Calculated properties

crystal, system, method, remark, result
gaseous HONO, name: nitrous acid, r2SCAN-D4//ωB97X-D3(BJ), -, ionization energy (adiabatic) 10.58 eV
gaseous Hguan, "name: N,N'-diisopropyl-N'',N''-dimethylguanidine", r2SCAN-D4//ωB97X-D3(BJ), -, ionization energy (adiabatic) 6.91 eV
gaseous CoI(CO)3, name: tricarbonyliodocobalt, ωB97M-V//ωB97X-D3(BJ), not checked against measurements; a ground state's spin is unsure, ionization energy (adiabatic) 8.27 eV; adiabatic electron affinity (AEA) 1.92 eV
gaseous CF3CF=CHF, "name: (Z)-1,2,3,3,3-pentafluoropropene", r2SCAN-D4//ωB97X-D3(BJ), -, ionization energy (adiabatic) 10.24 eV
gaseous AlMe2(NHMe), name: dimethyl(methylamido)aluminium, ωB97M-V//ωB97X-D3(BJ), not checked against measurements, ionization energy (adiabatic) 8.20 eV
gaseous ZnEt(NMe2), name: (dimethylamido)(ethyl)zinc, ωB97M-V//ωB97X-D3(BJ), not checked against measurements; a structure keeps a stray imaginary mode, ionization energy (adiabatic) 7.27 eV
gaseous SF2, name: sulfur difluoride, B2GP-PLYP-D3(BJ)//ωB97X-D3(BJ), -, ionization energy (adiabatic) 9.94 eV; adiabatic electron affinity (AEA) 1.59 eV
gaseous GeH(PH3), name: hydrido(phosphine)germanium, ωB97M-V//ωB97X-D3(BJ), not checked against measurements, ionization energy (adiabatic) 6.68 eV
gaseous NiCl2(OH2), name: aquadichloronickel, ωB97M-V//ωB97X-D3(BJ), not checked against measurements; spin-contaminated, ionization energy (adiabatic) 10.15 eV
gaseous PH2Et, name: ethylphosphine, PBE0-D3(BJ)//ωB97X-D3(BJ), not checked against measurements, ionization energy (adiabatic) 8.65 eV
gaseous CH3NCH2CH2CH3, -, ωB97M-V//ωB97X-D3(BJ), not checked against measurements, adiabatic ionization energy (AIE) including structural rearrangement of the cation 5.09 eV
gaseous Ti(OH), name: hydroxotitanium, r2SCAN-D4//ωB97X-D3(BJ), not checked against measurements; a ground state's spin is unsure; an electronic state is unsure, ionization energy (adiabatic) 6.43 eV
gaseous Si(CH2SiMe3)(OMe)2, name: dimethoxo(trimethylsilylmethyl)silicon, ωB97M-V//ωB97X-D3(BJ), not checked against measurements, ionization energy (adiabatic) 5.42 eV
gaseous Al(NH2), name: amidoaluminium, ωB97M-V//ωB97X-D3(BJ), not checked against measurements, ionization energy (adiabatic) 8.49 eV
gaseous SiFClI2, name: chlorofluorodiiodosilane, r2SCAN-D4//ωB97X-D3(BJ), -, ionization energy (adiabatic) 9.43 eV
gaseous CF2I, name: difluoroiodomethyl radical, CCSD(T)//ωB97X-D3(BJ), -, ionization energy (adiabatic) 8.07 eV
gaseous CH2FCF2, "name: 1,1,2-trifluoroethyl radical", B2GP-PLYP-D3(BJ)//ωB97X-D3(BJ), -, ionization energy (adiabatic) 8.33 eV
gaseous PHF2, name: difluorophosphine, PBE0-D3(BJ)//ωB97X-D3(BJ), not checked against measurements, ionization energy (adiabatic) 10.19 eV
gaseous NH, name: imidogen, ωB97M-V//ωB97X-D3(BJ), a ground state's spin is unsure, ionization energy (adiabatic) 13.44 eV
gaseous SbOF2, name: difluorooxoantimony, ωB97M-V//ωB97X-D3(BJ), not checked against measurements; a ground state's spin is unsure, ionization energy (adiabatic) 11.13 eV
gaseous Mo(CNMe), name: (methyl isocyanide)molybdenum, ωB97M-V//ωB97X-D3(BJ), not checked against measurements; a ground state's spin is unsure, ionization energy (adiabatic) 5.11 eV
gaseous ZrBr4, name: zirconium tetrabromide, B2GP-PLYP-D3(BJ)//ωB97X-D3(BJ), not checked against measurements, ionization energy (adiabatic) 10.35 eV; EA_v 1.20 eV; adiabatic electron affinity (AEA) 1.67 eV; vertical photodetachment energy of the anion 2.06 eV
gaseous BiMe3, name: trimethylbismuth, PBE0-D3(BJ)//ωB97X-D3(BJ), -, ionization energy (adiabatic) 7.89 eV
gaseous SiClBrI2, name: bromochlorodiiodosilane, PBE0-D3(BJ)//ωB97X-D3(BJ), not checked against measurements, adiabatic ionization energy (AIE) including structural rearrangement of the cation 9.23 eV; EA_v 0.55 eV; adiabatic electron affinity (AEA) 1.67 eV; vertical photodetachment energy of the anion 2.79 eV